Calculated properties

Ca$_3$Ga$_9$Al$_2$ (space group Immm) / DFT (r2SCAN) / unscreened plasma energy of free electrons 5.33 eV / least unscreened plasma energy over polarisations 4.93 eV / lowest plasmon 13.60 eV / plasmonic quality −ε1/ε2 at 633 nm 0.08 / sunlight absorbed by an opaque piece 32 % / daylight through a 10 nm film 14 %
BaAgAu2Ga (space group I-4m2) / DFT (r2SCAN) / mean Bader charge (Ba) 1.36 e / mean Bader charge (Ag) -0.05 e / mean Bader charge (Au) -0.82 e / mean Bader charge (Ga) 0.33 e
Ag2MnCl6 (space group R-3) / r²SCAN+U+rVV10 / electron density of states mass 3.0 m_e / effective density of conduction states at 300 K 1.3e+20 per cm³ / distance to the next conduction band of its spin 0.24 eV / distance to the conduction bottom of the other spin 1.94 eV / hole mass 3.0 m_e / hole density of states mass 4.4 m_e
Er$_5$Si$_3$ (space group P6$_3$/mcm) / DFT (r2SCAN) / states at the Fermi level per eV per atom of its element (Er 5d) 0.65 / states at the Fermi level per eV per atom of its element (Si 3p) 0.081